Simulation summary

According to DFT-HSE06, Cs7Co4Se8 (space group C2/c, monoclinic) has a calculated smallest direct gap of 1.26 eV.
According to DFT-r2SCAN, PtCu2Zn5 (space group I4/mmm) has a maximum ρλ over the transport axes of 11.1 ×10⁻¹⁶ Ω m².
At the DFT-r2SCAN level, Y3Mg (space group Immm, orthorhombic) shows a formation enthalpy of -0.02 eV/atom.
According to r²SCAN+rVV10, La5BiSe4 (space group Immm, orthorhombic) has a wavelength of the reflectance dip of 670 nm and a dip reflectance of 19 %.